DFT results

Calculations on the gas-phase dissociative ionization e⁻ + hfac → CF3C(O)CHCO + CF3⁺ + 2 e⁻ (parent molecule: the neutral radical of the hexafluoroacetylacetonato ligand) with B2GP-PLYP-D3(BJ)//ωB97X-D3(BJ) (remark: not checked against measurements) yield a thermochemical reaction threshold ΔE(0 K) of 9.79 eV.

With B2GP-PLYP-D3(BJ)//ωB97X-D3(BJ), we obtain for gaseous W(CO)(N2) (name: carbonyl(dinitrogen)tungsten) (remark: not checked against measurements; a ground state's spin is unsure) a vertical IP of 6.63 eV, an AIE of 6.49 eV and an adiabatic electron affinity (AEA) of 1.99 eV.